Simulation summary

At the r2SCAN+D3(BJ)-ATM level, rhombohedral KNbO3 in R3m, No. 160 shows a mean electronic relative permittivity of 4.932, a long-wavelength refractive index (mean over directions) of 2.221 and a birefringence (extraordinary less ordinary index) of -0.091. In the lab, KNbO3 (Amm2) shows an electronic permittivity of 4.69 and a refractive index of 2.3. In the lab, KNbO3 (orthorhombic, Amm2) shows a size of the birefringence of 0.1789 (single crystal, at 532 nm).

According to DFT-PBEsol, Sr3SSe2 in P-3m1 (at 1 GPa) has a volume of 28.1 Å³/atom.

At the DFT-PBEsol level, ZnS in P3m1, No. 156 (under biaxial strain of -1.5% in the (10-10) plane) shows an energy relative to the unstrained cell of 3.796 meV/atom and a mean in-plane stress, positive in tension of -2.123 GPa.

According to r2SCAN+D3(BJ), CdZnI3Br in P1, No. 1 has an energy of formation of -0.96 eV/atom.